Calculated properties

TiTe (space group Pnma) by PBEsol+DMFT → maximum PM-phase persistent d-shell moment 0.310 μ_B, max. instantaneous d moment 1.714 μ_B, quasiparticle mass enhancement 1.402
Ta₂MoSi₆ (space group C222) by PBEsol+DMFT → maximum PM-phase persistent d-shell moment 0.083 μ_B, max. instantaneous d moment 1.708 μ_B, quasiparticle mass enhancement 1.025
YTiNO₂ (space group I2₁2₁2₁) by PBEsol+DMFT → maximum PM-phase persistent d-shell moment 0.039 μ_B, max. instantaneous d moment 1.258 μ_B
TaPd (space group Pmma) by PBEsol+DMFT → maximum PM-phase persistent d-shell moment 0.029 μ_B, max. instantaneous d moment 0.843 μ_B, quasiparticle mass enhancement 1.011
VMnSi₂ (space group F4̄3m) by PBEsol+DMFT → maximum PM-phase persistent d-shell moment 0.902 μ_B, max. instantaneous d moment 2.135 μ_B, quasiparticle mass enhancement 1.885
YFe2GeSi (space group I4mm), -0.75% biaxial strain in the (001) plane by PBEsol+DMFT → maximum PM-phase persistent d-shell moment 0.499 μ_B, max. instantaneous d moment 1.769 μ_B, quasiparticle mass enhancement 1.555
Cs₂CuPbF₆ (space group Fm3̄m) by PBEsol+DMFT → maximum PM-phase persistent d-shell moment 0.961 μ_B, max. instantaneous d moment 0.982 μ_B
Mn₃ZnS₂Te₂ (space group Pm), +2.4% shear, axes [001] and [010] by PBEsol+DMFT → maximum PM-phase persistent d-shell moment 4.825 μ_B, max. instantaneous d moment 4.843 μ_B
Ba2CuO3 (space group Immm) by PBEsol+DMFT → maximum PM-phase persistent d-shell moment 0.054 μ_B, max. instantaneous d moment 0.689 μ_B, quasiparticle mass enhancement 1.202
AsCrF₆ (space group R3̄) by PBEsol+DMFT → maximum PM-phase persistent d-shell moment 2.951 μ_B, max. instantaneous d moment 3.033 μ_B
MnZn₃Te₄ (space group P4̄2m), under biaxial strain of +1.6% in the (110) plane, other dimensions fixed by PBEsol+DMFT → maximum PM-phase persistent d-shell moment 4.829 μ_B, max. instantaneous d moment 4.847 μ_B
FeAu₂Rh (space group I4̄m2), at p = 4 GPa by PBEsol+DMFT → maximum PM-phase persistent d-shell moment 2.833 μ_B, max. instantaneous d moment 2.967 μ_B
NbWSi (space group Fmmm) by PBEsol+DMFT → maximum PM-phase persistent d-shell moment 0.131 μ_B, max. instantaneous d moment 1.725 μ_B, quasiparticle mass enhancement 1.050
CaRu₂Ge₂ (space group I4/mmm) by PBEsol+DMFT → maximum PM-phase persistent d-shell moment 0.075 μ_B, max. instantaneous d moment 1.435 μ_B, quasiparticle mass enhancement 1.132
ZnTiN₂ (space group I4̄2d), (001) biaxial strain, ε = +4.5% by PBEsol+DMFT → maximum PM-phase persistent d-shell moment 0.000 μ_B, max. instantaneous d moment 1.335 μ_B
D022 VPt₃, +1.5% [110] uniaxial strain, lateral dimensions fixed by PBEsol+DMFT → maximum PM-phase persistent d-shell moment 0.680 μ_B, max. instantaneous d moment 1.986 μ_B, quasiparticle mass enhancement 1.411